First-principles data

r²SCAN+U gives Li4MoO5 [#2] a harmonic volumetric phonon heat capacity ρc_v at 298 K calculated with r²SCAN+U of 3.49 MJ/(m³·K).